Computed values

FrSb [P212121]
functional: r2SCAN+rVV10
formation enthalpy: -0.56 eV per atom

Y2ZnGa [P4/mmm]
functional: r2SCAN
bulk modulus: 69 GPa

Rb2KIrBr6 [Fm-3m]
functional: r2SCAN+rVV10
m*_DOS (electrons): 1.5 m_0
CB effective density of states at room temperature: 4.4e+19 cm⁻³
energy offset of the second conduction band from the first: 0.45 eV
mh*: 2.7 m_0
hole density-of-states effective mass: 11 m_0
hole effective density of states (Nv) at room temperature: 9.4e+20 cm⁻³

LaCo2 [P6/mmm]
functional: r2SCAN
real part ε1 of the complex permittivity for 633 nm light: 9.6
imaginary part of the relative permittivity at 633 nm: 35

La3B2N3 [P2/m]
functional: r2SCAN
average interband contribution to Im(ε) in the 800–2500 nm range: 8.9

Mg3CuGa3 [C2/m]
functional: r2SCAN
mean Mg Bader volume: 7.0 Å³
mean Cu Bader volume: 20.6 Å³
mean Ga Bader volume: 28.6 Å³

CrCo2Ir [Cmcm]
functional: r2SCAN
calculated electronic band gap Eg with SOC included: 0.00 eV

Sr2CuO2(CO3) [I-42m]
functional: r2SCAN
formation enthalpy: -2.20 eV per atom

Ca4MnFe3O10 [P21/c]
functional: r2SCAN+U
E_above_hull: 3 meV atom⁻¹
ρ_calc: 4.04 g/cm3

LaIrSi [P213]
functional: r2SCAN
5d-projected electron count per La site in the occupied bands: 2.0
barycentre of the filled part of the La 5d band referenced to the Fermi energy: -2.47 eV
4f-projected electron count per La site in the occupied bands: 0.2
barycentre of the filled part of the La 4f band referenced to the Fermi energy: -1.79 eV
5d-projected electron count per Ir site in the occupied bands: 8.1
barycentre of the filled part of the Ir 5d band referenced to the Fermi energy: -2.92 eV

La3Ir3Ga [Cmcm]
functional: r2SCAN
elastic constant C44: 32.8 GPa
elastic constant C55: 13.5 GPa
elastic constant C66: 20.4 GPa

PdGe [P63/mmc]
functional: r2SCAN
mean Pd Bader volume: 17.7 Å³
mean Ge Bader volume: 16.0 Å³

C14H14ClNO4 [P-1]
functional: r2SCAN+rVV10
calculated direct band gap: 2.01 eV

Ba2LaFe3O9 [P-3m1]
functional: HSE06
calculated energy band gap: 0.60 eV

Sr3IBr5 [Cmmm]
functional: r2SCAN+rVV10
mean Sr Bader volume: 19.9 Å³
mean I Bader volume: 58.0 Å³
mean Br Bader volume: 46.4 Å³

Mg2IrZn [Cmcm], 193Ir Mössbauer spectroscopy
functional: r2SCAN
Ir isomer shift relative to Ir metal: 0.18 mm/s